{"compound": "Os2S5", "space_group": "No. 12", "method": "HSE", "calculated band gap [eV]": 0.00}